{"formula": "AlN(10-10), with one F on each top Al and one H on each top N", "case": "O atom (bonded to Mo; one of 2 alike) of intact adsorbed MoO2Cl2, surface coverage 1.08 nm⁻²", "xc": "r2SCAN ΔSCF on r2SCAN+rVV10 geometries", "remark": "its lab check passed, but had no case like this", "O 1s binding energy (referenced to the vacuum level of the adsorbate-free surface, calibrated to one measured line) [eV]": 537.09}
{"formula": "pristine silver (111) substrate", "case": "O atom (in ClMoO2; bonded to Mo) of the adsorbed product of the step MoO2Cl2 → MoO2Cl* + Cl*, surface coverage 0.87 nm⁻²", "xc": "PBEsol ΔSCF on r2SCAN+rVV10 geometries", "remark": "its lab check passed, but had no case like this; the product may have lower forms", "O 1s binding energy (referenced to the Fermi level, calibrated to one measured line) [eV]": 530.13}
{"formula": "OH-terminated amorphous InGaZnO₄ (6.9 OH nm⁻²)", "case": "surface O atom (bonded to Ga, and to Ti of the adsorbate; 0.4 Å below the adsorbate-free surface's top heavy atom) beside the adsorbed product of the step O-TiCl3* + H2O → O-TiCl2(OH)* + HCl (earlier: TiCl4 binds at O-H and loses Cl as HCl), surface coverage 0.86 nm⁻²", "xc": "PBEsol ΔSCF on r2SCAN+rVV10 geometries", "remark": "its lab check passed, but had no case like this; one small patch, and a learned potential made the glass; the surface is metastable, as it has a lower form; the product may have lower forms", "O 1s binding energy (referenced to the vacuum level of the adsorbate-free surface, calibrated to one measured line) [eV]": 535.75, "ΔE_B(O 1s) relative to the substrate line [eV]": 1.11}
{"formula": "HfO₂(001) (monoclinic, clean surface)", "case": "O atom (bonded to H and O; donating an H bond to O) of intact adsorbed H2O2, surface coverage 0.95 nm⁻²", "xc": "r2SCAN ΔSCF on r2SCAN+rVV10 geometries", "remark": "its lab check passed, but had no case like this; the surface is metastable, as it has a lower form; at best metastable, as a reacted form is lower; a bond of the surface opens; less sure, as electrons probably drifted into a level that the hole pulls down", "O 1s binding energy (referenced to the vacuum level of the adsorbate-free surface, calibrated to one measured line) [eV]": 539.19, "ΔE_B(O 1s) relative to the substrate line [eV]": 3.15, "O 1s core-level shift from the substrate line (final-state part only) [eV]": 1.07}
{"formula": "clean (0001) surface of hexagonal La₂O₃", "case": "surface O atom (bonded to 4 La; 0.7 Å below the adsorbate-free surface's top heavy atom) beside intact adsorbed aniline, surface coverage 0.83 nm⁻²", "xc": "PBEsol ΔSCF on r2SCAN+rVV10 geometries", "remark": "its lab check passed, but had no case like this; a little less sure, as it converged slowly", "O 1s binding energy (referenced to the vacuum level of the adsorbate-free surface, calibrated to one measured line) [eV]": 533.25}
{"formula": "Ru(0001), with a quarter layer of O in hcp hollows (2×2)", "case": "O atom (bonded to C, and to Ru of the surface; one of 3 alike) of intact adsorbed Co(CO)3(NO), coverage 0.99 per nm²", "xc": "r2SCAN ΔSCF on r2SCAN+rVV10 geometries", "remark": "its lab check passed, but had no case like this", "O 1s binding energy (referenced to the Fermi level, calibrated to one measured line) [eV]": 530.97}
{"formula": "bare (110) surface of rutile TiO₂", "case": "surface O atom (bonded to H and 2 Ti; donating an H bond to N; level with the adsorbate-free surface's top heavy atom) beside the adsorbed product of the step N2H4 → NHNH2* + H* (N2H4 dissociates at a bond to H), surface coverage 0.87 nm⁻²", "xc": "HSE06 ΔSCF on r2SCAN+rVV10 geometries", "remark": "the product may have lower forms", "O 1s binding energy (referenced to the vacuum level of the adsorbate-free surface, calibrated to one measured line) [eV]": 537.19, "ΔE_B(O 1s) relative to the substrate line [eV]": 1.04}
{"formula": "bare alpha-Al₂O₃ (0001)", "case": "O atom (in C11H10Co2O5; bonded to C; one of 5 alike) of the adsorbed product of the step CCTBA → CO* + C11H10Co2O5* (CCTBA dissociates at its Co-C bond), surface coverage 0.73 nm⁻²", "xc": "PBEsol ΔSCF on r2SCAN+rVV10 geometries", "remark": "its lab check passed, but had no case like this; the product may have lower forms; less sure, as electrons probably drifted into a level that the hole pulls down", "O 1s binding energy (referenced to the vacuum level of the adsorbate-free surface, calibrated to one measured line) [eV]": 538.32, "ΔE_B(O 1s) relative to the substrate line [eV]": 2.86}
{"formula": "hydroxylated wurtzite ZnO(101̄0), with 3.0 terminal OH, 3.0 bridging OH and 3.0 H₂O per nm² of surface", "case": "O atom (in C4H10AlO; bonded to C and Al; accepting an H bond from O) of the adsorbed product of the step O-H* + AlMe2(OiPr) → O-AlMe(OiPr)* + CH4, surface coverage 0.75 nm⁻²", "xc": "r2SCAN ΔSCF on r2SCAN+rVV10 geometries", "remark": "its lab check passed, but had no case like this; the product may have lower forms", "O 1s binding energy (referenced to the vacuum level of the adsorbate-free surface, calibrated to one measured line) [eV]": 535.82, "ΔE_B(O 1s) relative to the substrate line [eV]": 0.86, "initial-state contribution to the O 1s core-level shift relative to the substrate peak [eV]": -0.50, "O 1s core-level shift from the substrate line (final-state part only) [eV]": 1.36}
{"formula": "GaN(0001) with its top Ga layer fully capped by OH and H₂O in a 3:1 ratio", "case": "surface O atom (bonded to Mo of the adsorbate; accepting an H bond from O; 1.6 Å above the adsorbate-free surface's top heavy atom) beside reacted MoF6 (turned into F6MoO (with O from the slab, on Ga)), surface coverage 0.95 nm⁻²", "xc": "HSE06 ΔSCF on r2SCAN+rVV10 geometries", "remark": "its lab check passed, but had no case like this; the slab has an unscreened polarization field; the surface is metastable, as it has a lower form; the slab's own field lowers the top's lines by roughly 0.2 eV against the substrate's; other products may be lower; less sure, as electrons probably drifted into a level that the hole pulls down", "O 1s binding energy (referenced to the vacuum level of the adsorbate-free surface, calibrated to one measured line) [eV]": 537.18}
{"formula": "Cl:Si₀.₅Ge₀.₅(100)-(2×1) with both atoms of every dimer singly Cl-terminated", "case": "O atom (bonded to O, and to Si of the surface; O-O 1.51 Å, O-surface Si 1.66 Å) of intact adsorbed O2, surface coverage 0.82 nm⁻²", "xc": "PBEsol ΔSCF on r2SCAN+rVV10 geometries", "remark": "one random arrangement of the alloy; at best metastable, as a reacted form is lower; a bond of the surface opens; less sure, as electrons probably drifted into a level that the hole pulls down", "O 1s binding energy (referenced to the vacuum level of the adsorbate-free surface, calibrated to one measured line) [eV]": 537.58}
{"formula": "bare α-quartz SiO₂(0001), closed by siloxane bridges", "case": "O atom (bonded to C and Al, and to Si of the surface) of intact adsorbed AlMe2(OiPr), surface coverage 0.70 nm⁻²", "xc": "r2SCAN ΔSCF on r2SCAN+rVV10 geometries", "remark": "its lab check passed, but had no case like this", "O 1s binding energy (referenced to the vacuum level of the adsorbate-free surface, calibrated to one measured line) [eV]": 537.95, "ΔE_B(O 1s) relative to the substrate line [eV]": -0.36, "initial-state contribution to the O 1s core-level shift relative to the substrate peak [eV]": -0.14, "O 1s core-level shift from the substrate line (final-state part only) [eV]": -0.22}
{"formula": "diamond(111) with a full monolayer of H, one on each top C", "case": "O atom (in OH; bonded to H, and to C of the surface) of reacted atomic O (turned into OH (with H from the slab, on C)), surface coverage 1.14 nm⁻²", "xc": "PBEsol ΔSCF on r2SCAN+rVV10 geometries", "remark": "other products may be lower", "O 1s binding energy (referenced to the vacuum level of the adsorbate-free surface, calibrated to one measured line) [eV]": 536.51}
{"formula": "pristine tungsten (110) substrate", "case": "O atom (bonded to C, and to 2 W of the surface) of intact adsorbed RuCpEt(CO)2, surface coverage 0.88 nm⁻²", "xc": "RPBE ΔSCF on r2SCAN+rVV10 geometries", "remark": "its lab check passed, but had no case like this", "O 1s binding energy (referenced to the Fermi level, calibrated to one measured line) [eV]": 531.52}
{"formula": "silicon (100) surface in the 2×1 reconstruction with one chlorine atom bonded to each dimer atom", "case": "O atom (in C4H12O4Ti; bonded to C and Ti; O-C 1.40 Å, O-Ti 1.81 Å; one of 2 alike) of reacted Ti(OMe)4 (turned into C4H12ClO4Ti (with Cl from the slab, on Si)), surface coverage 0.85 nm⁻²", "xc": "PBEsol ΔSCF on r2SCAN+rVV10 geometries", "remark": "its lab check passed, but had no case like this; other products may be lower", "O 1s binding energy (referenced to the vacuum level of the adsorbate-free surface, calibrated to one measured line) [eV]": 536.56}
{"formula": "ZrO₂(1̄11) (monoclinic, clean surface)", "case": "O atom (bonded to H and C, and to Zr of the surface; donating an H bond to O) of intact adsorbed EtCOOH, surface coverage 0.75 nm⁻²", "xc": "HSE06 ΔSCF on r2SCAN+rVV10 geometries", "remark": "its lab check passed, but had no case like this; at best metastable, as a reacted form is lower; a bond of the surface opens", "O 1s binding energy (referenced to the vacuum level of the adsorbate-free surface, calibrated to one measured line) [eV]": 537.58, "ΔE_B(O 1s) relative to the substrate line [eV]": 2.40}